DFT results

We ran r²SCAN molecular dynamics on a primary Si recoil in Si (silicon) [Fd-3m] (E_PKA = 14.3 eV, one run, T = 0 K, 144 atoms, CN = 4 (Si), initial velocity along [0.84 -0.49 -1], 15° off the PKA→bonded neighbor vector, impact parameter b = 0.6 Å to Si 2.3 Å ahead) and found that its instantaneous KE of the primary recoil (t = 3.43 fs) is 13.28 eV, its instantaneous KE of the primary recoil (t = 5.83 fs) is 10.95 eV, its instantaneous KE of the primary recoil (t = 8.54 fs) is 6.89 eV, its instantaneous KE of the primary recoil (t = 12.2 fs) is 2.57 eV, its instantaneous KE of the primary recoil (t = 17.53 fs) is 1.68 eV and its instantaneous KE of the primary recoil (t = 25.08 fs) is 1.54 eV.
We ran r²SCAN molecular dynamics on a primary O recoil in SiO2 (silicon dioxide) (α-quartz prototype, PKA CN = 2 (Si), N = 180 atoms, T = 0 K, v_0 along [1 -0.75 -0.25 0.2], 66° to a PKA→neighbor bond, impact parameter b = 1.4 Å for O 3.0 Å downrange, E_PKA = 17.2 eV, single run) (remark: may be off, as a trajectory didn't conserve energy well) and found that its instantaneous KE of the primary recoil (t = 29 fs) is 2.25 eV, its instantaneous KE of the primary recoil (t = 41.4 fs) is 1.11 eV, its instantaneous KE of the primary recoil (t = 64.2 fs) is 0.23 eV, its instantaneous KE of the primary recoil (t = 94.18 fs) is 0.08 eV, its instantaneous KE of the primary recoil (t = 138.39 fs) is 0.53 eV and its instantaneous KE of the primary recoil (t = 207.98 fs) is 0.06 eV.
We ran r²SCAN molecular dynamics on a primary Si recoil in Si3N4 (silicon nitride) (β-Si3N4 structure, PKA coordinated by 4 N, 182-atom supercell, 0 K, recoil away from a bonded neighbor ~3° off that bond axis, 68° from the direction to a bonded atom, 87° from the c axis, impact parameter 1.4 Å with the N atom 4.8 Å ahead, single trajectory at a PKA energy of 39.1 eV) and found that its instantaneous KE of the primary recoil (t = 37.49 fs) is 3.84 eV, its instantaneous KE of the primary recoil (t = 56.47 fs) is 0.51 eV, its instantaneous KE of the primary recoil (t = 82.12 fs) is 0.31 eV, its instantaneous KE of the primary recoil (t = 124.63 fs) is 0.39 eV and its instantaneous KE of the primary recoil (t = 185 fs) is 0.19 eV.
When a recoiling Al atom in Al2O3 (corundum structure, bonded to 6 O, 190-atom cell at 0 K, kicked about 3° off the line of one of its bonds, away from that neighbour, 14° from pointing at a bonded neighbour, 61° from the c axis, on a line that passes 0.5 Å from the O atom 1.9 Å ahead, one trajectory after a recoil of 29.7 eV) is calculated with r²SCAN molecular dynamics, the instantaneous KE of the primary recoil (t = 37.24 fs) is 0.14 eV, the instantaneous KE of the primary recoil (t = 55.49 fs) is 0.24 eV, the instantaneous KE of the primary recoil (t = 81.74 fs) is 0.34 eV, the instantaneous KE of the primary recoil (t = 120.12 fs) is 2.38 eV, the instantaneous KE of the primary recoil (t = 181.27 fs) is 0.28 eV and the instantaneous KE of the primary recoil (t = 270.56 fs) is 0.03 eV.
We ran r²SCAN molecular dynamics on a primary Mg recoil in MgO (magnesia) [Fm-3m] (individual trajectory, 184-atom cell, T = 0 K, struck atom bound to 6 O atoms and given 67.5 eV of kinetic energy, directed about 3° from [111] and 52° from the direction of a bonding partner, O atom 3.6 Å forward along the recoil axis at a lateral offset of 0.2 Å) and found that its instantaneous KE of the primary recoil (t = 3.41 fs) is 63.80 eV, its instantaneous KE of the primary recoil (t = 4.89 fs) is 60.66 eV, its instantaneous KE of the primary recoil (t = 6.91 fs) is 56.56 eV, its instantaneous KE of the primary recoil (t = 10.08 fs) is 47.06 eV, its instantaneous KE of the primary recoil (t = 15.48 fs) is 2.44 eV and its instantaneous KE of the primary recoil (t = 22.85 fs) is 0.94 eV.